Task: estimate the PBEsol result for SrCa3Zr4O12 [No. 111] (remark: doubtful: the cell and its end members may not have kept one structure).
Answer: ΔE_mix vs. I4/mcm SrZrO3 and I4/mcm CaZrO3 1.836 meV atom⁻¹

Q: What does r2SCAN give for the MgZrPd2(110) surface [No. 123] (film 4.5 angstroms in thickness)?
A: The surface energy γ is 1.24 J/m2.